Computed values

Calculations on a surface Hf atom (bonded to 6 O, and to Cl of the adsorbate; 1.2 Å below the adsorbate-free surface's top heavy atom) beside intact adsorbed BCl3 on clean monoclinic HfO2(001) surface (adsorption density 0.95 nm⁻²) with HSE06 ΔSCF on r²SCAN+rVV10 geometries (remark: its lab check passed, but had no case like this; the surface is metastable, as it has a lower form; at best metastable, as a reacted form is lower; a bond of the surface opens; less sure for a transition metal in a compound) yield an EB(Hf 4f7/2) − EB(substrate Hf 4f7/2) of 0.30 eV.